At the MACE-MPA-0 (machine-learned potential) level, Nb2MnSi2 [P4/mbm] (remark: not the ground state) shows a ΔEf of -0.51 eV per atom.

At the r2SCAN level, a neutral native Sb interstitial (Sb_i) in ordered Ga0.75Al0.25As0.5Sb0.5 [Pm] (32-atom cell) shows a largest host-atom relaxation distance of 1.987 Å.

According to optB88-vdW, a neutral Si-on-Mg antisite defect (Si_Mg) in Mg2LaSi2 [P4/mmm] (40-atom cell) has a mean density of states in a window of roughly ±0.4 eV centred on EF of 0.332 states/eV per atom.

According to rVV10, InSb3STe5 [Cm] has a ΔEf of -0.18 eV per atom.

According to LDA, an I-on-Cl substitution (I_Cl) (next to 1 Mn) in dirubidium manganese tetrachloride (Rb2MnCl4) [I4/mmm] (1 in 16) has a net spin magnetization integrated over the cell of 0.000 μ_B and a maximum site-projected spin moment of 4.293 μ_B.

According to HISS+SOC, the (11-20) LaYCu2O4 surface [P-3m1] (9.2 Å film) has a calculated energy gap of 3.82 eV.

At the N12 level, a neutral vacant Ni site (Va_Ni) (site 1 of 2) in Ni6CuGe [P-6m2] (24-atom cell, from the pure elements) (remark: doubtful: it includes the strain energy of another functional's geometry) shows an E_f of 1.41 eV.

At the HISS level, a (001) film of LaBiO4 (about 10 Å thick (on the ordered crystal's own axes), with Se for the outermost O) shows a calculated energy gap of 1.33 eV.

At the HSEsol level, Ag5Al [P-62m] shows a calculated energy gap of 0.00 eV.

According to r2SCAN+D3(BJ)-ATM, the (11-20) face of rubidium hexafluororuthenate(V) (RbRuF6) [R-3m] (11.7 Å film) has a maximum site-projected spin moment of 1.823 μ_B.

According to MS-PBEl, PdZrAs2 [P4/nmm] has a mean density of states in a window of roughly ±0.2 eV centred on EF of 0.575 states/eV per atom.

At the MACE-MPA-0 (machine-learned potential) level, a Hg-on-Al substitution (Hg_Al) (next to 8 Al and 3 Mn) in rhombohedral Mn5Al8 (1 in 16) shows a ΔE_sub of 1.28 eV.